First-principles data

Calculations on TiNbRu3Ga (Amm2) with HSEsol yield a density of states within about 0.2 eV of the Fermi level of 0.109 states/eV per atom.
Calculations on LaNb2Ru3 (P4/mmm) with DFT-HSE06 yield a density of states within about 0.2 eV of the Fermi level of 0.512 states/eV per atom, a shear modulus (Hill average) of 78.01 GPa, a Young's modulus (Hill average) of 203.7 GPa, an elastic constant C11 of 337.5 GPa, an elastic constant C12 of 102.3 GPa and an elastic constant C13 of 92.46 GPa.
Calculations on V4C3 (C2/m) with HSE12s yield a density of states within about 0.2 eV of the Fermi level of 0.443 states/eV per atom.
With rev-vdW-DF2, we obtain for SrGaN (P4/nmm) a density of states within about 0.2 eV of the Fermi level of 0.170 states/eV per atom.